First-principles data

r2SCAN gives the (110) surface of LaTaO4 (space group Cmc21) (7.6 Å film) an ionization potential of 5.97 eV.

HSE06 predicts that GeSiN2O(010) surface (space group Cc) (8.5 Å thick film) has an ionization potential of 7.41 eV.